Calculated properties

Q: What does PBEsol ΔSCF on r²SCAN+rVV10 geometries give for a surface O atom (bonded to H and Si, and to Ru of the adsorbate; level with the adsorbate-free surface's top heavy atom) beside the adsorbed product of the step O-Ru(C5H5)(CO)2* + H2O → O-Ru(OH)(CO)2* + CpH (earlier: RuCpEt(CO)2 binds at O-H and loses Et as C2H6) on α-cristobalite SiO2(101) with 4.9 single silanols per nm² (coverage 0.61 per nm²) (remark: its lab check passed, but had no case like this; the product may have lower forms)?
A: The BE(O 1s) relative to E_vac of the surface prior to adsorption (single-line experimental calibration) is 539.49 eV and the ΔEB(O 1s) relative to the substrate line is 1.55 eV.